DFT results

According to r2SCAN+rVV10, a shorted capacitor of wurtzite Al0.86Sc0.14N (0001) between Al(111) electrodes (8 cation planes thick, ordered alloy with zigzag chains of the rarer cation, fcc Al strained to fit the film, abrupt single-domain model, at the interface that the polarization points toward) (remark: not checked against measurements; an electrode reconstructed) has an areal density of contacts from the film's Al to the electrode's Al of 8.2 per nm², a shortest length of contacts from the film's Al to the electrode's Al of 2.73 Å, a mean length of contacts from the film's Al to the electrode's Al of 2.79 Å, an areal density of contacts from the film's Sc to the electrode's Al of 4.9 per nm², a shortest length of contacts from the film's Sc to the electrode's Al of 2.97 Å and a mean length of contacts from the film's Sc to the electrode's Al of 3.04 Å.